Crystal, Space group, Case, Functional, Remark, Result
BiSc3S6, Fdd2, -, hybrid DFT (HSE06), -, computed E_gap 2.3 eV
Ge2Te3, R-3m, -, rev-vdW-DF2, -, E_form 0.0 eV per atom
Cs6SiS4, P6_3mc, -, DFT (PBEsol), -, B0 10 GPa
AgSe2(210), Pa-3, -, r2SCAN+rVV10, -, specific surface energy 0.6 J/m^2
LaPd5, P6/mmm, -, isotropic Eliashberg theory in r2SCAN, -, "isotropic Eliashberg Tc (r2SCAN, SOC-corrected where applicable) 2.3 K"
ThSiO4, I4_1/amd, -, DFT (r2SCAN), -, r2SCAN electronic dielectric constant 3.51
Sc6FeAl2, Fm-3m, -, DFT (r2SCAN), -, B0 65 GPa
BiRhS, P2_13, -, r2SCAN+rVV10, -, modulus of rigidity 69 GPa; Young's modulus of elasticity 175 GPa
ordered Ga1.75Al0.25O3, P-1, -, an optimally tuned hybrid (PBE-based), -, optimally tuned short-range exact-exchange fraction 27.4 %; quadratic spread of the Wannier function used to tune the functional 0.99 Å²
ordered Hf0.5Ti0.5N, P4/mmm, -, r2SCAN+rVV10, -, lowest principal plasma energy 7.94 eV; ratio of the two largest principal plasma energies (smaller/larger) 1; solar absorptivity of a planar surface 20 %; visible light transmittance of a film 10 nm thick 70 %; plasmonic FOM (−Re ε/Im ε) at 633 nm 4.11; reflectance at 633 nm 88 %
Y2MgS3, P-3m1, -, DFT (PBEsol), -, electrical resistivity of a square nanowire 8 nm wide at 300 K 45.1 μΩ cm
Pb2PtO4, P4_2/mbc, -, hybrid DFT (HSE06), -, computed E_gap 1.5 eV
PdSnSe2, R-3m, -, r2SCAN+rVV10, -, modulus of rigidity 33 GPa; Young's modulus of elasticity 87 GPa
SmCdGa, P-62m, -, DFT (r2SCAN), -, theoretical density 8.04 g/cm³; decomposition energy ΔEd (compound minus competing phases) -14 meV atom⁻¹; total DOS at the Fermi energy 0.12 per eV per atom
LaAg8Al4, I4/mmm, (100) surface, DFT (r2SCAN), -, specific surface energy 1.1 J/m^2
As2OS2, P4/nmm, -, vdW-DF-cx, -, total magnetic moment per atom 0.0 μB per atom
Ti2SiAs3, P-4m2, -, linear response in r2SCAN, -, electron-phonon coupling constant λ 0.43
tetradymite-type Sb2Te2S, R-3m, "temperature: 600, bands: hse06, carriers: holes, doping: 19", strained cells' stresses (r2SCAN), -, longitudinal modulus used as AMSET input 41 GPa
Zn6VO4(PO4)3, P1, -, hybrid DFT (HSE06), -, computed Eg^dir 5.22 eV
Ni5SnSe2, I4/mmm, "gap: HSE06, wavelength: 193, period: 100, width: 30, height: 150", an index that was given by hand, with an index that was given by hand, extinction ratio of the wire grid at 193 nm 15.3 dB; optical transmission through the wire-grid polarizer (WGP) at 193 nm 26 %; film refractive index at 193 nm 1.34; imaginary part of the film's refractive index at 193 nm 1.76
orthorhombic SnWO4, -, -, DFT (r2SCAN), -, r2SCAN electronic dielectric constant 6.39
In3AsSe2S, Cm, -, r2SCAN+rVV10, -, B0 31 GPa
NbFeGe, P-62m, -, r2SCAN+rVV10, -, cell volume per atom 15 Å3/atom
defect chalcopyrite ZnGa2Te4, -, "temperature: 300, grain: 1", Boltzmann equation in the hybrid HSE06, -, average lattice thermal conductivity at 300 K from the Boltzmann transport equation (HSE06) 5.25 W m⁻¹ K⁻¹; HSE06 Boltzmann-transport lattice thermal conductivity κl along the poorest-conducting direction at 300 K 4.89 W m⁻¹ K⁻¹; anisotropy factor κ_lat(max)/κ_lat(min) at T = 300 K from the BTE with the HSE06 hybrid functional 1.22; average phonon broadening relative to mode frequency at 300 K from the BTE with the HSE06 hybrid functional 0.84 %; relative weight of the Wigner coherence term in κ_lat at 300 K (BTE with the HSE06 hybrid functional) 0.77 %; direction-averaged κL for 1 nm grains at 300 K from the HSE06 phonon BTE 0.272 W m⁻¹ K⁻¹